Simulation summary

Q: What does SOGGA give for a Zn_Cu center in η-carbide-type Cu2OTi4 (1/8 substitution)?
A: The density of states within about 0.4 eV of the Fermi level is 0.908 states/eV per atom, the spin polarisation near the Fermi level is -4.87 %, the net spin moment of the cell is 3.079 μB and the largest spin moment on one atom is 0.223 μB.

Task: estimate the r2SCAN meta-GGA result for an Au_Ag center in AgCu7 (Cmmm, no. 65) (1/4 substitution).
Answer: density of states within about 0.4 eV of the Fermi level 0.280 states/eV per atom

Task: estimate the DFT-LDA result for AgInZr2 (P4/mmm, no. 123).
Answer: density of states within about 0.4 eV of the Fermi level 0.814 states/eV per atom

Task: estimate the r2SCAN meta-GGA result for ClNb4S12Se11Sn8 (P3m1, no. 156).
Answer: density of states within about 0.4 eV of the Fermi level 0.204 states/eV per atom

Task: estimate the DFT-LDA result for Sc5ZrRu6 (C2/m).
Answer: density of states within about 0.4 eV of the Fermi level 0.846 states/eV per atom

Q: What does HSE06 hybrid DFT give for PdNi3GeSi3 (Pm)?
A: The density of states within about 0.4 eV of the Fermi level is 0.232 states/eV per atom.

Task: estimate the r2SCAN+SOC result for vanadium on the titanium site (next to 3 Al, 12 Mn and 1 Ti) in AlMn8Ti3 (P3m1, no. 156) (1/9 substitution).
Answer: density of states within about 0.4 eV of the Fermi level 1.067 states/eV per atom

Q: What does r2SCAN meta-GGA give for Pt substituting for In in PdIn (Pm-3m) (1 in 16)?
A: The density of states within about 0.4 eV of the Fermi level is 0.337 states/eV per atom.

Task: estimate the r2SCAN+SOC result for AlCTi3 (Pm-3m, no. 221).
Answer: density of states within about 0.4 eV of the Fermi level 0.647 states/eV per atom

Task: estimate the HISS result for a Sb_Zr center (site 1 of 4) in Te6Zr5 (P-3m1, no. 164) (1/15 substitution).
Answer: density of states within about 0.4 eV of the Fermi level 0.410 states/eV per atom

Q: What does WC give for a Ge_Si center in Pd4Si (Fdd2, no. 43) (25% Ge doping)?
A: The density of states within about 0.4 eV of the Fermi level is 0.486 states/eV per atom.

Q: What does SOGGA11 give for a Nb_Sc center in Cu3Au-type Ir3Sc (1/8 substitution)?
A: The density of states within about 0.4 eV of the Fermi level is 0.880 states/eV per atom.

Task: estimate the r2SCAN meta-GGA result for B12U (Fm-3m, no. 225).
Answer: density of states within about 0.4 eV of the Fermi level 0.267 states/eV per atom

Q: What does r2SCAN meta-GGA give for a Bi_Y center (site 2 of 2) in La2ScTe6Y3 (C2/m, no. 12) (11.1% Bi doping)?
A: The density of states within about 0.4 eV of the Fermi level is 0.626 states/eV per atom.

Q: What does r2SCAN meta-GGA give for a V_Pt^0 center (site 2 of 4) in Ca2GaPt7Si3 (I-4m2, no. 119) (26-atom supercell)?
A: The density of states within about 0.4 eV of the Fermi level is 0.271 states/eV per atom.

Q: What does SOGGA give for Co2Cu2GaInTi2 (P-4m2, no. 115)?
A: The density of states within about 0.4 eV of the Fermi level is 0.791 states/eV per atom.

Task: estimate the DFT (PBEsol) result for Zr4Pt4SiGe3 (Pm) (remark: doubtful: the average over energy may be far from the value at the Fermi level itself, and can even change the other way).
Answer: density of states within about 0.4 eV of the Fermi level 0.283 states/eV per atom

Task: estimate the DFT-LDA result for S6Se2Sn3Ta (Pm, no. 6).
Answer: density of states within about 0.4 eV of the Fermi level 0.185 states/eV per atom

Task: estimate the r2SCAN+D3(BJ) result for VSnS4 (Pmn21).
Answer: density of states within about 0.4 eV of the Fermi level 0.326 states/eV per atom, spin polarisation near the Fermi level 77.14 % and largest spin moment on one atom 1.159 μB

Task: estimate the DFT (PBEsol) result for Au2LaMgZn2 (C2/m, no. 12).
Answer: density of states within about 0.4 eV of the Fermi level 0.578 states/eV per atom, shear modulus (Hill average) 18.09 GPa, Young's modulus (Hill average) 50.74 GPa, Poisson's ratio (Hill average) 0.402, longitudinal speed of sound in a polycrystal 3.401 km/s and transverse speed of sound in a polycrystal 1.375 km/s

Q: What does HSE06 hybrid DFT give for a V_Zr^0 center in GeZr (Cmcm, no. 63) (24-atom supercell)?
A: The density of states within about 0.4 eV of the Fermi level is 0.324 states/eV per atom.

Task: estimate the r2SCAN+D3(BJ) result for AuBi4Pd2 (R-3m, no. 166).
Answer: density of states within about 0.4 eV of the Fermi level 0.390 states/eV per atom

Task: estimate the HSE06 hybrid DFT result for a V_Ag^0 center in AgPd2Sn (P4/mmm, no. 123) (32-atom supercell).
Answer: density of states within about 0.4 eV of the Fermi level 0.371 states/eV per atom

Task: estimate the r2SCAN meta-GGA result for vanadium on the zirconium site (site 2 of 2) in N7Ti4Zr3 (R-3m, no. 166) (16.7% V doping).
Answer: density of states within about 0.4 eV of the Fermi level 0.415 states/eV per atom